Na at the Σ9 (114)[1-10] symmetric tilt grain boundary in bcc Mo, most stable site, one solute atom per 0.84 nm²
functional: DFT-r2SCAN
shortest Na–Mo interatomic distance involving the solute: 2.79 angstrom
Bader charge of solute Na: 0.75 e
Voronoi cell volume of the Na solute: 20.3 Å3